DFT results

compound & symmetry & system & method & remark & conduction-band effective mass [mₑ] \\
\hline
orthorhombic ZnInGaSnN4 & Aem2 & Cm configuration, 100% heteroatomic pairs & AM05 & - & 0.05 \\
cubic K2LiGaF6 & Fm-3m & under 2.5 GPa & r²SCAN & - & 0.71 \\
CaCO3 & Pmmn & on the lattice of SrCO3 & r²SCAN & doubtful & 2.20 \\
monoclinic ordered HfS1.5Se0.5 & Cm & - & HLE17 & - & 1.08 \\
monoclinic Sn2BiScSe2S3 & Cm & +2.4% biaxial strain parallel to (001) & OFR2 & - & 0.24 \\
orthorhombic Lu2SSe2 & Immm & +1% [001] uniaxial strain & AM05 & - & 0.35 \\
Cu2SrSe2 & P-3m1 & - & HSE03 & - & 0.15 \\
tetragonal MgScAlTe4 & I-4 & +0.5% [110] uniaxial strain & r²SCAN & - & 0.58 \\
tetragonal Ga2Se2Te & I41md & -1.5% biaxial strain parallel to (001) & r²SCAN & doubtful & 0.38 \\
orthorhombic ZnGeN2 & Pna21 & +2.25% uniaxial strain along [100], other dimensions held & r²SCAN & - & 0.18 \\
tetragonal Y2TeO6 & I-42m & - & HSE06 & - & 0.65 \\
rhombohedral Sr2AsBr & R-3m & same cell size and shape as Sr2AsCl & r²SCAN & - & 0.41 \\